crystal  space group  functional  result
monoclinic Ti4V2In3N3  C2/c  r2SCAN  indium 5p occupation number per atom 2.3; mean energy of the filled indium 5p states measured from the Fermi level -3.45 eV; nitrogen 2p occupation number per atom 4.1; mean energy of the filled nitrogen 2p states measured from the Fermi level -5.82 eV
tetragonal ZrV4Ru5  P4/mmm  r2SCAN  zirconium 4d occupation number per atom 3.1; mean energy of the filled zirconium 4d states measured from the Fermi level -1.99 eV; vanadium 3d occupation number per atom 3.8; mean energy of the filled vanadium 3d states measured from the Fermi level -2.87 eV; ruthenium 4d occupation number per atom 7.3; mean energy of the filled ruthenium 4d states measured from the Fermi level -3.35 eV
rhombohedral Tl2NpW3O12  R-3m  r2SCAN+U  neptunium 5f occupation number per atom 3.7; VBM-referenced center of mass of the occupied Np 5f partial DOS -0.69 eV; tungsten 5d occupation number per atom 2.9; VBM-referenced center of mass of the occupied W 5d partial DOS -5.25 eV; oxygen 2p occupation number per atom 4.8; VBM-referenced center of mass of the occupied O 2p partial DOS -3.38 eV
rhombohedral CaY2Cu9  R-3m  r2SCAN  yttrium 4d occupation number per atom 2.4; mean energy of the filled yttrium 4d states measured from the Fermi level -2.44 eV; copper 3d occupation number per atom 9.8; mean energy of the filled copper 3d states measured from the Fermi level -3.21 eV
triclinic Cu2U3O8(CO3)2(OH)2·4H2O  P-1  r2SCAN+U+rVV10  copper 3d occupation number per atom 9.2; VBM-referenced center of mass of the occupied Cu 3d partial DOS -3.13 eV; uranium 6d occupation number per atom 1.7; VBM-referenced center of mass of the occupied U 6d partial DOS -3.45 eV; uranium 5f occupation number per atom 2.5; VBM-referenced center of mass of the occupied U 5f partial DOS -1.88 eV
triclinic Mg2PtSn2  P-1  r2SCAN  platinum 5d occupation number per atom 9.2; mean energy of the filled platinum 5d states measured from the Fermi level -3.74 eV; tin 5s occupation number per atom 1.6; mean energy of the filled tin 5s states measured from the Fermi level -7.59 eV; tin 5p occupation number per atom 3.3; mean energy of the filled tin 5p states measured from the Fermi level -3.07 eV
orthorhombic La3Ir2Cu2Ge4  Immm  r2SCAN  copper 3d occupation number per atom 9.7; mean energy of the filled copper 3d states measured from the Fermi level -3.39 eV; germanium 4s occupation number per atom 1.4; mean energy of the filled germanium 4s states measured from the Fermi level -9.02 eV; germanium 4p occupation number per atom 3.0; mean energy of the filled germanium 4p states measured from the Fermi level -3.08 eV
monoclinic Y4RhSb  P21/m  r2SCAN  yttrium 4d occupation number per atom 2.0; mean energy of the filled yttrium 4d states measured from the Fermi level -1.70 eV; rhodium 4d occupation number per atom 8.4; mean energy of the filled rhodium 4d states measured from the Fermi level -2.65 eV; antimony 5s occupation number per atom 1.5; mean energy of the filled antimony 5s states measured from the Fermi level -9.75 eV
monoclinic Li4GeIrO6  C2  r2SCAN  oxygen 2p occupation number per atom 5.1; VBM-referenced center of mass of the occupied O 2p partial DOS -4.16 eV
monoclinic BiSbTe3  P2/m  r2SCAN+rVV10  bismuth 6s occupation number per atom 2.0; VBM-referenced center of mass of the occupied Bi 6s partial DOS -11.10 eV; bismuth 6p occupation number per atom 2.6; antimony 5s occupation number per atom 1.9; VBM-referenced center of mass of the occupied Sb 5s partial DOS -9.01 eV; antimony 5p occupation number per atom 2.7
monoclinic C14H18Cl2N2Pt  P21/c  r2SCAN+rVV10  carbon 2p occupation number per atom 2.9; VBM-referenced center of mass of the occupied C 2p partial DOS -5.12 eV; chlorine 3p occupation number per atom 5.5; VBM-referenced center of mass of the occupied Cl 3p partial DOS -2.28 eV
VW2Mo3  Cmmm  r2SCAN  vanadium 3d occupation number per atom 3.8; mean energy of the filled vanadium 3d states measured from the Fermi level -1.94 eV; tungsten 5d occupation number per atom 4.9; mean energy of the filled tungsten 5d states measured from the Fermi level -2.82 eV; molybdenum 4d occupation number per atom 5.2; mean energy of the filled molybdenum 4d states measured from the Fermi level -2.85 eV
Ba2AgAs  Fm-3m  r2SCAN+rVV10  barium 5p occupation number per atom 6.0; VBM-referenced center of mass of the occupied Ba 5p partial DOS -13.89 eV; silver 4d occupation number per atom 9.9; VBM-referenced center of mass of the occupied Ag 4d partial DOS -4.68 eV; arsenic 4s occupation number per atom 1.8; VBM-referenced center of mass of the occupied As 4s partial DOS -9.55 eV
tetragonal Mn3Ni12Ga  P4/mmm  r2SCAN  gallium 4p occupation number per atom 2.6; mean energy of the filled gallium 4p states measured from the Fermi level -4.36 eV
tetragonal Ca2PdPt4Sn3  P-4m2  r2SCAN  tin 5p occupation number per atom 2.9; mean energy of the filled tin 5p states measured from the Fermi level -3.66 eV
trigonal BaSnTeO6  P-31c  r2SCAN  tellurium 5s occupation number per atom 0.7; VBM-referenced center of mass of the occupied Te 5s partial DOS -8.82 eV; tellurium 5p occupation number per atom 1.3; VBM-referenced center of mass of the occupied Te 5p partial DOS -4.57 eV; oxygen 2p occupation number per atom 5.1; VBM-referenced center of mass of the occupied O 2p partial DOS -1.80 eV